Calculated properties

We ran HSEsol on a (11-20)-oriented TiCdInCl$_6$ surface [P312] (film 13.2 angstroms in thickness) (remark: doubtful: it includes the strain energy of another functional's geometry) and found that its surface energy γ is 0.14 J m-2.

When a (101)-oriented In$_4$Ca$_9$ surface [I4/m] (film 14.7 angstroms in thickness) is calculated with PET-OMat-S (machine-learned potential), the surface energy γ is 0.52 J m-2.

When a (11-20)-oriented Cu$_3$Ag surface [R-3m] (film 5.3 angstroms in thickness) is calculated with AM05 (remark: doubtful: it includes the strain energy of another functional's geometry), the surface energy γ is 1.72 J m-2.

We ran DFT (PBEsol) on a (100)-oriented Al$_4$InP$_2$As$_3$ surface [Imm2] (film 4.0 angstroms in thickness) and found that its surface energy γ is 0.66 J m-2.

We ran HSE06 hybrid DFT on a (100)-oriented Pt$_6$IrFe surface [I4/mmm] (film 5.8 angstroms in thickness) (remark: doubtful: it includes the strain energy of another functional's geometry) and found that its surface energy γ is 2.37 J m-2.

When the (001) surface of ScTaO4 [P21] (5.1 Å film) is calculated with MACE-MPA-0 (machine-learned potential), the surface energy γ is 1.52 J m-2.

We ran HSE06 hybrid DFT on a (001)-oriented β-FeBiO$_3$ surface (film 5.4 angstroms in thickness) (remark: not the ground state; doubtful: it includes the strain energy of another functional's geometry) and found that its surface energy γ is 0.22 J m-2.

When a (10-10)-oriented In$_3$NiRh$_2$Y$_3$ surface [P-62m] (film 12.8 angstroms in thickness) is calculated with HSE06 hybrid DFT (remark: doubtful: it includes the strain energy of another functional's geometry), the surface energy γ is 1.40 J m-2.

When a (100)-oriented ordered W$_{0.75}$Mo$_{0.25}$C surface [Imm2] (film 5.8 angstroms in thickness) is calculated with DFT (PBEsol), the surface energy γ is 4.06 J m-2.

When a (11-20)-oriented KCs$_2$I$_3$ surface [P-3m1] (film 7.9 angstroms in thickness) is calculated with HSE06 hybrid DFT, the surface energy γ is 0.15 J m-2.

When a (11-20)-oriented ZnCdBa$_2$O$_2$S$_2$ surface [P3m1] (film 10.2 angstroms in thickness) is calculated with PBEsol+D3(BJ) (remark: doubtful: it includes the strain energy of another functional's geometry), the surface energy γ is 0.87 J m-2.

When a (10-11)-oriented Pt$_3$Ca$_4$ surface [R-3m] (film 12.4 angstroms in thickness) is calculated with r2SCAN+SOC (remark: doubtful: it includes the strain energy of another functional's geometry), the surface energy γ is 0.92 J m-2.

We ran DFT (PBEsol) on a (111)-oriented Pt$_3$Yb surface [Pm-3m] (film 4.7 angstroms in thickness) and found that its surface energy γ is 1.56 J m-2.

We ran HSE06 hybrid DFT on a (010)-oriented HfY$_5$N$_6$ surface [C2/m] (film 10.1 angstroms in thickness) (remark: doubtful: it includes the strain energy of another functional's geometry) and found that its surface energy γ is 2.13 J m-2.

When a (100)-oriented Ag$_3$PSe$_4$ surface [Pmn2$_1$] (film 7.8 angstroms in thickness) is calculated with MACE-MPA-0 (machine-learned potential), the surface energy γ is 0.21 J m-2.

We ran DFT-LDA on the (11-20) surface of MgCdZnSe3 [P3m1] (6.2 Å film) (remark: doubtful: it includes the strain energy of another functional's geometry) and found that its surface energy γ is 0.50 J m-2.